Within r²SCAN+rVV10, 119Sn Mössbauer spectroscopy of monoclinic PtSnO4 (space group C2/m) is found to have an isomeric shift of Sn referred to CaSnO3 or SnO2 of 0.57 mm/s, a quadrupolar splitting for Sn of -1.37 mm/s, an electric field gradient Vzz at Sn of 16.4 ×10²¹ V/m² and a Sn-site field-gradient asymmetry parameter of 0.17.

The 119Sn Mössbauer spectrum of SnB2S4 (space group Cccm) was studied in r2SCAN meta-GGA, where its isomeric shift of Sn referred to CaSnO3 or SnO2 equals 4.10 mm/s, its quadrupolar splitting for Sn equals -0.34 mm/s, its electric field gradient Vzz at Sn equals 4.03 ×10²¹ V/m² and its Sn-site field-gradient asymmetry parameter equals 0.36.

Within r2SCAN meta-GGA, 119Sn Mössbauer spectroscopy of rhombohedral Hf3Nb3Sn2 (space group R32) is found to have an isomeric shift of Sn referred to CaSnO3 or SnO2 of 1.40 mm/s, a quadrupolar splitting for Sn of -0.02 mm/s, an electric field gradient Vzz at Sn of 0.27 ×10²¹ V/m² and a Sn-site field-gradient asymmetry parameter of 0.00.

Within r2SCAN meta-GGA, 119Sn Mössbauer spectroscopy of tetragonal Pd12Au3Sn (space group P4/mmm) is found to have an isomeric shift of Sn referred to CaSnO3 or SnO2 of 1.47 mm/s, a quadrupolar splitting for Sn of 0.29 mm/s, an electric field gradient Vzz at Sn of -3.47 ×10²¹ V/m² and a Sn-site field-gradient asymmetry parameter of 0.00.

119Sn Mössbauer spectroscopy of cubic Rh3SnH (space group Pm-3m) was studied in r2SCAN meta-GGA, where its isomeric shift of Sn referred to CaSnO3 or SnO2 equals 1.43 mm/s and its quadrupolar splitting for Sn equals 0.00 mm/s.

119Sn Mössbauer spectroscopy of orthorhombic Eu5Sn2As6 (space group Pbam) was studied in r²SCAN+rVV10, where its isomeric shift of Sn referred to CaSnO3 or SnO2 equals 1.79 mm/s, its quadrupolar splitting for Sn equals 0.27 mm/s, its electric field gradient Vzz at Sn equals -3.18 ×10²¹ V/m² and its Sn-site field-gradient asymmetry parameter equals 0.18.

119Sn Mössbauer spectroscopy of monoclinic SrIrSn (space group C2/m) was studied in r2SCAN meta-GGA, where its isomeric shift of Sn referred to CaSnO3 or SnO2 equals 1.86 mm/s, its quadrupolar splitting for Sn equals -1.81 mm/s, its electric field gradient Vzz at Sn equals 20.5 ×10²¹ V/m² and its Sn-site field-gradient asymmetry parameter equals 0.65.

Within r2SCAN meta-GGA, 119Sn Mössbauer spectroscopy of hexagonal YAu2Sn (space group P6_3/mmc) is found to have an isomeric shift of Sn referred to CaSnO3 or SnO2 of 1.73 mm/s, a quadrupolar splitting for Sn of 0.39 mm/s, an electric field gradient Vzz at Sn of -4.73 ×10²¹ V/m² and a Sn-site field-gradient asymmetry parameter of 0.00.

119Sn Mössbauer spectroscopy of cubic PtGaSn (space group F-43m) was studied in r2SCAN meta-GGA, where its isomeric shift of Sn referred to CaSnO3 or SnO2 equals 1.80 mm/s and its quadrupolar splitting for Sn equals 0.00 mm/s.

119Sn Mössbauer spectroscopy of rhombohedral SrPd4CuSn2 (space group R-3m) was studied in r2SCAN meta-GGA, where its isomeric shift of Sn referred to CaSnO3 or SnO2 equals 1.62 mm/s, its quadrupolar splitting for Sn equals -0.73 mm/s, its electric field gradient Vzz at Sn equals 8.82 ×10²¹ V/m² and its Sn-site field-gradient asymmetry parameter equals 0.00.

119Sn Mössbauer spectroscopy of orthorhombic FrAuSn2 (space group Cmcm) was studied in r2SCAN meta-GGA, where its isomeric shift of Sn referred to CaSnO3 or SnO2 equals 2.38 mm/s, its quadrupolar splitting for Sn equals 0.46 mm/s, its electric field gradient Vzz at Sn equals -5.53 ×10²¹ V/m² and its Sn-site field-gradient asymmetry parameter equals 0.03.

Within r2SCAN meta-GGA, 119Sn Mössbauer spectroscopy of tetragonal CrSnVO6 (space group P4_2nm) is found to have an isomeric shift of Sn referred to CaSnO3 or SnO2 of 0.13 mm/s, a quadrupolar splitting for Sn of 0.31 mm/s, an electric field gradient Vzz at Sn of -3.66 ×10²¹ V/m² and a Sn-site field-gradient asymmetry parameter of 0.30.